Simulation summary

At the GGA-PBEsol level, tetragonal Mn2PtPdNi2 [P4/mmm, #123] shows a formation energy of -0.02 eV per atom.
According to LDA, Ni5Mn2Sb [I4/mmm] (remark: doubtful: it includes the strain energy of another functional's geometry) has a formation energy of -0.06 eV per atom.
According to GGA-PBEsol, orthorhombic Ta3Ti2W3 [Immm, #71] has a formation energy of -0.04 eV per atom.
At the HSE level, tetragonal Ba6MgLi [I4/mmm, #139] shows a formation energy of 0.00 eV per atom.
According to GGA-PBEsol, Ca2InGaN2 [P4mm] has a formation energy of -0.73 eV per atom.
According to r²SCAN, orthorhombic Ni2AgSn [Ama2, #40] has a formation energy of 0.08 eV per atom.
At the PET-OMAD-S (machine-learned potential) level, Cd4ZnSTe4 [Cm] shows a formation energy of -0.42 eV per atom.
At the GGA-PBEsol level, Pb2ScBiO6 [Fm-3m] shows a formation energy of -1.60 eV per atom.
At the MACE-MPA-0 (machine-learned potential) level, hexagonal ScAl2 [P6/mmm, #191] shows a formation energy of -0.46 eV per atom. Experimentally, ScAl2 (Fd-3m) has a formation enthalpy of -141.6 kJ/mol (reaction calorimetry).
According to GGA-PBEsol, orthorhombic Co2Pt2Cu [Imm2, #44] has a formation energy of 0.01 eV per atom.
According to PBEsol+D3, monoclinic Ca4Zn2As2BiSb [Cm, #8] (remark: doubtful: it includes the strain energy of another functional's geometry) has a formation energy of -0.88 eV per atom.
At the r2SCAN+rVV10 level, monoclinic Ta2CoNiSi4 [Pm, #6] shows a formation energy of -0.38 eV per atom.
At the HSE level, CaIn2Te4 [I422] shows a formation energy of -0.77 eV per atom.
According to PET-OMat-S (machine-learned potential), orthorhombic WMo3CrC5 [Amm2, #38] has a formation energy of -0.14 eV per atom.
At the GGA-PBEsol level, La5P4Sb [R-3m] shows a formation energy of -1.49 eV per atom.
At the WC level, Mg4S2SeTe [P4/mmm] (remark: doubtful: it includes the strain energy of another functional's geometry) shows a formation energy of -1.25 eV per atom.